DFT results

Q: What does r2SCAN+U give for YAgCr2O8 in I-4m2, No. 119?
A: The volumetric mass density is 4.44 g/cm3 and the energy above the lowest-energy combination of other phases is 1 meV/atom.

Task: estimate the r2SCAN result for RhCu7 in Fm-3m, No. 225.
Answer: volumetric mass density 9.62 g/cm3, energy above the lowest-energy combination of other phases 2 meV/atom, cohesive energy 4.09 eV per atom and electronic density of states at the Fermi level N(E_F) 0.46 per eV per atom

When MgCu2 (Fd-3m) is measured, the density is 5.76 g/cm³ (single crystal, 298 K).
Task: estimate the r2SCAN+rVV10 result for MgCu2 Laves phase.
Answer: volumetric mass density 6.03 g/cm3, energy above the lowest-energy combination of other phases -51 meV/atom, cohesive energy 3.47 eV per atom and electronic density of states at the Fermi level N(E_F) 0.39 per eV per atom

Experiment gives Ba2SiO4 (Pnma) a density of 5.4 g/cm³.
Q: What does r2SCAN give for beta-K2SO4-type Ba2SiO4?
A: The volumetric mass density is 5.44 g/cm3, the energy above the lowest-energy combination of other phases is -76 meV/atom and the cohesive energy is 6.14 eV per atom.

Task: estimate the r2SCAN result for Tb2Rh4Ga3 in Cmce, No. 64.
Answer: volumetric mass density 10.20 g/cm3, energy above the lowest-energy combination of other phases -14 meV/atom and electronic density of states at the Fermi level N(E_F) 0.32 per eV per atom

Task: estimate the PBEsol result for Sr2Au3As in Fmmm, No. 69.
Answer: volumetric mass density 9.56 g/cm3, energy above the lowest-energy combination of other phases 38 meV/atom and electronic density of states at the Fermi level N(E_F) 0.37 per eV per atom

Q: What does r2SCAN+U give for Ti2VO6 in P42/mnm, No. 136?
A: The volumetric mass density is 4.37 g/cm3 and the energy above the lowest-energy combination of other phases is 21 meV/atom.

Task: estimate the r2SCAN result for TbCuSn2 in P4/nmm, No. 129.
Answer: volumetric mass density 8.53 g/cm3, energy above the lowest-energy combination of other phases 28 meV/atom and electronic density of states at the Fermi level N(E_F) 0.43 per eV per atom

Q: What does r2SCAN+rVV10 give for MgInAlS4 in P3m1, No. 156?
A: The volumetric mass density is 3.17 g/cm3, the energy above the lowest-energy combination of other phases is 50 meV/atom and the cohesive energy is 4.11 eV per atom.

Task: estimate the OFR2 result for antiperovskite Co3SnC.
Answer: volumetric mass density 9.24 g/cm3 and electronic density of states at the Fermi level N(E_F) 0.66 per eV per atom

Q: What does r2SCAN give for Cu2CdSiSeS3 in Cm?
A: The volumetric mass density is 4.63 g/cm3, the energy above the lowest-energy combination of other phases is 14 meV/atom and the cohesive energy is 3.71 eV per atom.

Q: What does r2SCAN give for La4Cu3Bi8 in P-4m2, No. 115?
A: The volumetric mass density is 9.43 g/cm3, the energy above the lowest-energy combination of other phases is 19 meV/atom, the cohesive energy is 3.73 eV per atom and the electronic density of states at the Fermi level N(E_F) is 0.37 per eV per atom.